[a tunnelling model on r2SCAN (VASP, relaxed)] B for Si in plane 1 (site 3, with 3 Co and 2 Si as neighbours) at a contact of amorphous Co0.50Si0.50 on Si, sample 4: log10 of the specific contact resistance in Ω cm² = -9.19